Simulation summary

At the r2SCAN meta-GGA level, La2Ni4CuSb3 [P-4m2] shows a states at Fermi level with spin-orbit coupling of 0.46 per eV per atom.